Calculations on the etch step (*O)HfF3 + HCl(g) → *OH + HfClF3(g) (HCl breaking the last Hf-O back bond; once the site has reacted with 2 HF; Hf in place of the reacting Si atom; the site also has a dative bond to *OH) on α-cristobalite SiO2(101) with 4.9 single silanols per nm² (1.63 nm² cell) with HSE06-D3(BJ)//r2SCAN+rVV10 (remark: the reference surface relaxed to a lower form) yield a calculated gap of the thin slab with its surface states (before the step) of 7.76 eV, a highest occupied level of the slab (before the step, relative to vacuum) of -9.44 eV, a lowest unoccupied level of the slab (before the step, relative to vacuum) of -1.68 eV, a calculated gap of the thin slab with its surface states (after the step, with any gaseous product gone) of 7.64 eV, a highest occupied level of the slab (after the step, with any gaseous product gone, relative to vacuum) of -9.08 eV and a lowest unoccupied level of the slab (after the step, with any gaseous product gone, relative to vacuum) of -1.44 eV. Calculations on the etch step (*N)2SiF2 + H2O(g) → (*N)SiF2(OH) + *NH (H2O breaking the Si-N back bond; once the site has reacted with 1 HF) on amorphous Si3N4 slab bearing 4.3 NH2 and 4.3 NH per square nanometer of surface (at the Si that starts bonded to F at 1.59, F at 1.60, N at 1.72 and N at 1.73 Å, whose 1.72 Å bond breaks, 1.16 nm² cell) with HSE06-D3(BJ)//r2SCAN+rVV10 (remark: one patch of a glass that a learned potential made; one site of one small amorphous model; the surface is metastable, as it has a lower form) yield a calculated gap of the thin slab with its surface states (before the step) of 4.62 eV, a highest occupied level of the slab (before the step, relative to vacuum) of -5.64 eV and a lowest unoccupied level of the slab (before the step, relative to vacuum) of -1.02 eV. With r2SCAN+rVV10, we obtain for the etch step (*Si)2(*SiH)SiH + HCl(g) → (*Si)2SiHCl + *SiH2 (HCl breaking the Si-Si dimer bond; doped with As; As in place of a subsurface Si, two bonds from the site) on Si(100)-(2×1), with one H on each dimer atom (1.18 nm² cell) (remark: a state is metallic, and so sensitive to the k-mesh; for very heavy doping, and the dopant's effect is uncertain by about 0.1 eV; its k-points omit Γ, so the gap may be too wide) a calculated gap of the thin slab with its surface states (with the products adsorbed) of 0.00 eV.